Relaxed structures from a DFT study of the aqueous cleavage of the Si-Ge bond of Si(GeH3)(OH)F-GeH3 (a cluster model of SiGe) by HF2⁻; 3 further explicit waters

They can include metastable forms and fragments. Learned potentials proposed many of the starting structures.

The reactants' complex (3 F, 2 Ge, 14 H, 4 O and 1 Si atoms, charge -1, singlet), relaxed in B3LYP-D4 in a continuum of water:
24
pbc="F F F"
O -0.533 -1.423 -0.359
Si 0.917 -1.925 0.206
F 1.392 -3.21 -0.704
Ge 0.589 -2.743 2.43
Ge 2.632 -0.274 -0.076
F -2.918 1.749 -0.83
F -1.63 3.602 -0.405
O -0.888 0.473 -2.103
O -2.608 -0.134 1.126
O 0.675 2.711 -1.548
H -0.611 -0.707 -1.074
H -0.57 -3.76 2.468
H 1.866 -3.429 2.954
H 0.244 -1.569 3.367
H 2.273 1.009 0.702
H 3.976 -0.806 0.461
H 2.805 0.089 -1.565
H -2.257 2.74 -0.595
H -1.707 0.876 -1.733
H -0.215 1.183 -1.972
H -2.768 0.569 0.458
H -1.894 -0.667 0.725
H 1.322 2.526 -0.85
H -0.089 3.12 -1.083

The products' complex (3 F, 2 Ge, 14 H, 4 O and 1 Si atoms, charge -1, singlet), relaxed in B3LYP-D4 in a continuum of water:
24
pbc="F F F"
O -0.419 1.543 -0.125
Si -1.115 0.842 -1.464
F -1.534 1.889 -2.672
Ge -1.52 -1.504 -1.725
Ge 0.303 -1.287 2.137
F 0.443 0.657 -2.262
F -2.677 1.03 -0.778
O 2.666 -0.595 -1.368
O 2.297 1.564 0.338
O -1.594 2.13 2.267
H -1.191 1.906 1.392
H -0.253 -2.35 -1.993
H -2.472 -1.766 -2.922
H -2.22 -2.127 -0.492
H 1.113 -0.095 2.676
H 0.711 -1.578 0.685
H 0.589 -2.526 3.007
H 2.33 1.282 1.265
H 2.566 0.767 -0.176
H 1.833 -0.266 -1.77
H 0.567 1.563 -0.056
H 2.405 -1.4 -0.895
H -1.198 -0.96 2.199
H -1.631 1.281 2.732

An intermediate (3 F, 2 Ge, 14 H, 4 O and 1 Si atoms, charge -1, singlet), relaxed in B3LYP-D4 in a continuum of water:
24
pbc="F F F"
O 0.223 -1.477 -0.46
Si 0.772 -0.67 0.932
F 1.336 -2.182 1.621
Ge 3.017 0.178 0.961
Ge -0.761 -0.403 2.763
F -0.956 0.258 -3.884
F 0.181 0.855 0.179
O -2.46 1.355 -0.284
O -1.898 -0.742 -1.93
O 1.01 1.603 -2.371
H 0.371 -2.434 -0.424
H 3.191 1.599 0.37
H 3.979 -0.751 0.177
H 3.575 0.233 2.406
H -0.042 -0.512 4.131
H -1.83 -1.527 2.76
H -1.534 0.938 2.78
H -1.524 1.29 0.003
H -2.264 -0.006 -1.374
H -2.975 1.136 0.508
H -1.121 -1.067 -1.398
H -1.384 -0.186 -3.035
H 0.364 1.166 -2.959
H 0.729 1.345 -1.472

An intermediate (3 F, 2 Ge, 14 H, 4 O and 1 Si atoms, charge -1, singlet), relaxed in B3LYP-D4 in a continuum of water:
24
pbc="F F F"
O 1.424 0.443 0.54
Si 0.716 0.505 1.992
F 1.937 0.484 3.059
Ge -0.709 2.353 2.448
Ge -2.263 -0.477 -0.747
F 1.838 -0.551 -3.063
F 0.012 -0.918 2.299
O 0.6 1.502 -1.681
O -0.281 -3.217 -0.852
O 1.982 -1.785 -1.019
H -0.359 1.314 -1.752
H -2.052 1.855 3.002
H -0.927 3.152 1.155
H -0.024 3.252 3.497
H -1.975 0.656 -1.859
H -3.807 -0.078 -0.599
H -1.782 0.456 0.462
H 1.166 -2.356 -0.935
H -0.378 -3.678 -0.004
H 1.018 0.873 -2.308
H 1.87 -1.082 -0.339
H -0.965 -2.49 -0.823
H 1.907 -1.119 -2.187
H 1.053 0.905 -0.287
